First-principles data

crystal, symmetry, theory, remark, energy of formation [eV/atom]
YIn2AlP4, "I4/mmm, #139", r2SCAN meta-GGA, -, -0.5
C4H9NS3, "P212121, #19", MACE-MPA-0+D3(BJ) (machine-learned potential), doubtful: it relaxed to a cell whose proportions differ from the given one's by over 8%, -0.2
SrPt2P2, "I4/mmm, #139", WC, doubtful: it includes the strain energy of another functional's geometry, -0.8
Ga5Sb3S, "P63/mcm, #193", PET-OMAD-S (machine-learned potential), -, 0.0
MnFe3Se4, P-42m, SevenNet-0 (machine-learned potential), -, -0.2
Ga13C2, "R-3m, #166", DFT (PBEsol), -, 0.2
WGa, I41/amd, r2SCAN meta-GGA, -, 0.5
HfTi2SiC4, "P3m1, #156", DFT (PBEsol), -, -0.2
Mo2OsTe4, "P-1, #2", r2SCAN meta-GGA, -, -0.3
MoGa, "I41/amd, #141", DFT (PBEsol), -, 0.1
CaCuCl4, I4/mcm, DFT (PBEsol), -, -1.4
kesterite Cu2HgSnSe4, -, PET-MAD-S 1.6 (machine-learned potential), -, -0.3
TaRu2Al2Ge, "I4/mmm, #139", r2SCAN meta-GGA, -, -0.5
Ba2MgZnAs4, "I-4m2, #119", WC, doubtful: it includes the strain energy of another functional's geometry, -0.8
BaBi2O4, Cmcm, MACE-MPA-0 (machine-learned potential), -, -1.8
PdCu4Mg3Zn, "Fmm2, #42", MS1, doubtful: it includes the strain energy of another functional's geometry, -0.2